Simulation summary

| formula | space group | method | remark | magnetic moment [μB per atom] |
|---|---|---|---|---|
| B3 AlAs | - | r2SCAN+rVV10 | - | 0.00 |
| Be<sub>2</sub>Al<sub>2</sub>O<sub>5</sub> | Cm, monoclinic | r2SCAN | - | 0.00 |
| Ag<sub>2</sub>MgO<sub>4</sub> | I4<sub>1</sub>/a, tetragonal | r2SCAN+rVV10 | - | 0.00 |
| CuMo<sub>2</sub>O<sub>7</sub> | C2, monoclinic | r2SCAN | - | 0.00 |
| Fe<sub>6</sub>Ga<sub>2</sub>GeAsTe<sub>6</sub> | P3m1, trigonal | r2SCAN | the magnetic order is undecided | 0.90 |
| YNi<sub>2</sub>ScO<sub>7</sub> | Imma, orthorhombic | r2SCAN+U | - | 0.00 |
| NbP | I4<sub>1</sub>md, tetragonal | r2SCAN | - | 0.00 |
| Ta<sub>2</sub>V<sub>4</sub>O<sub>9</sub> | C2/c, monoclinic | r2SCAN+U | - | 0.00 |
| SrIr2O6 | P-31m | r2SCAN | the magnetic order is undecided | 0.00 |
| ordered BeSe<sub>0.8</sub>S<sub>0.2</sub> | I-4m2, tetragonal | r2SCAN+rVV10 | - | 0.00 |
| Ga2BiSb2 | R3m | r2SCAN | - | 0.00 |
| Ta<sub>4</sub>TcC<sub>4</sub> | I4/m, tetragonal | r2SCAN | - | 0.00 |